DFT results

PBEsol ΔSCF on r2SCAN+rVV10 geometries run on Mo(110) (clean surface), surface Mo atom (bonded to 10 Mo, and to Cl of the adsorbate; level with the adsorbate-free surface's top heavy atom; one of 9 alike) beside reacted SnCl4 (split into Sn (on Mo) and 4 × Cl (on Mo)), coverage = 0.89/nm2 (remark: its lab check passed, but had no case like this; other products may be lower) finished: Mo 3d5/2 XPS peak position on a Fermi-referenced binding-energy scale calibrated with one measured line = 227.72 eV, ΔBE(Mo 3d5/2) vs. the substrate peak = -0.17 eV